A Cl atom (bonded to Hf; accepting an H bond from O; one of 2 alike) of intact adsorbed HfCl4 on hydroxylated α-Al₂O₃(1-102) substrate with 4.1 × 10¹⁴ terminal and 4.1 × 10¹⁴ bridging OH groups per cm² (adsorbed at a surface density of 0.82 × 10¹⁴ per cm²) was studied in r²SCAN ΔSCF on r²SCAN+rVV10 geometries (remark: not checked against measurements; a bond of the surface opens), where its Cl 2p3/2 binding energy minus that of Cl bonded to Hf in gaseous HfCl₄ equals -3.28 eV, its initial-state contribution to the Cl 2p3/2 core-level shift relative to Cl bonded to Hf in gas-phase HfCl₄ equals -2.28 eV and its electronic relaxation part of the chlorine 2p3/2 XPS shift, referenced to Cl attached to Hf in HfCl₄ vapour equals -1.00 eV.
Within PBEsol ΔSCF on r²SCAN+rVV10 geometries, a C atom (bonded to 2 H and 2 C; one of 2 alike) of intact adsorbed butanal on amorphous HfO2 with 6.7 OH per nm² (coverage 0.84 per nm²) (remark: not checked against measurements; one small patch, and a learned potential made the glass; a bond of the surface opens) is found to have a core-level C 1s binding-energy shift (relative to C bonded to 2 H and 2 C in gaseous butanal, a mean over 2 such atoms) of -1.62 eV.
Within r²SCAN+rVV10, the antipolar Pbca phase of ZrO₂ with Ba and Nb substituted on 6.25% and 12.5% of the cation sites, respectively (zero stress, one Zr₂₆Nb₄Ba₂O₆₄ special quasirandom structure (SQS)) is found to have an average effective coordination number of O of 3.2 and a mean bond length at O sites of 2.132 angstrom.
A Si dangling bond (backed by two Si and one Ge, a centre of the Pb family) near the interface of SiO₂ on strained Si₀.₅Ge₀.₅(001), lattice-matched in-plane to Si (0.9 Å into the Si0.5Ge0.5 from interface 1, total charge 0, reaction: Si-F + H2O → Si-OH + HF) was studied in DFT-HSE06 (remark: one path at one site in one model; the reactants have a lower arrangement; not checked against measurements), where its Ea,fwd equals 0.85 eV and its energy difference between final and initial states, E_f − Ei equals -0.11 eV.